Simulation summary

r²SCAN+rVV10 run on one H atom on free-standing monolayer h-BN with a four-atom hole (one B and its three neighbours) (remark: bonds of the sheet break open; only between two bound sites, not for getting free; leaving the opening costs more) finished: ZPE correction to the sheet-crossing activation energy from the adsorbed state = -0.06 eV
r²SCAN+rVV10 run on one Br atom on free-standing single-layer 1H-MoS2 with an opposite-face S divacancy of minimal separation (remark: bonds of the sheet break open; new bonds form within the sheet; the atom probably desorbs more easily than it passes) finished: ZPE correction to the sheet-crossing activation energy from the adsorbed state = 0.00 eV